Computed values

| Compound | Space group | Method | Net moment [μB/atom] |
|---|---|---|---|
| TlLiCs2F6 | Fm-3m | HSEsol | 0.00 |
| NbSe2Br2 | P-1 | r²SCAN+D4 | 0.00 |
| PtRhYSi2 | P4/nmm | GGA-PBE | 0.00 |
| NaCuMoO5H | Pnma | r²SCAN | 0.00 |
| ordered TiNiGe0.5Si0.5 | P21/m | r²SCAN | 0.00 |
| Fe2CsF7 | Pmma | r²SCAN+U | 0.00 |
| AlTc2Nb | Fm-3m | r²SCAN | 0.00 |
| Zn4LiN3 | Cm | r²SCAN | 0.00 |
| WBa3O6 | P-1 | r²SCAN | 0.00 |
| HgCl | Fdd2 | r²SCAN+rVV10 | 0.00 |
| PdMgTl2F6 | I4/mmm | r²SCAN+rVV10 | 0.00 |
| Al2YLuO6 | Pmn21 | GGA-PBE | 0.00 |
| IrBiSe | P213 | r²SCAN+rVV10 | 0.00 |
| LuLiNa2I6 | C2 | r²SCAN | 0.00 |
| K2ThF6 | P-62m | r²SCAN | 0.00 |
| NaSe | P-62m | r²SCAN | 0.00 |